Calculated properties

Formula & Space group & Theory & Remark & Electronic contribution to the thermal conductivity at room temperature (Wiedemann–Franz law) [W/m·K] & Pugh's ratio B/G & Speed of sound (longitudinal) [km/s] & Sound velocity v$_T$ (shear mode) [km/s] & Mean sound velocity v$_m$ [km/s] & θ$_D$ [K] & Minimum lattice thermal conductivity [W/m·K] \\
\hline
Sc$_3$GeS$_2$ & P$\bar{3}$m1 & r²SCAN & metallic, and in good metals electrons carry most of the heat & 20 & 1.51 & 6.51 & 3.86 & 4.28 & 478 & 1.1 \\
Zr2AgAl2 & P4/mbm & r²SCAN & metallic, and in good metals electrons carry most of the heat & 15 & 1.53 & 5.96 & 3.52 & 3.90 & 435 & 1.0 \\
Dy$_3$Cu$_4$Ge$_4$ & Immm & r²SCAN & metallic, and in good metals electrons carry most of the heat & 35 & 1.45 & 4.83 & 2.89 & 3.20 & 368 & 0.88 \\
ScVB$_4$ & P6/mmm & r²SCAN & metallic, and in good metals electrons carry most of the heat & 68 & 0.97 & 11.4 & 7.49 & 8.20 & 1184 & 3.4 \\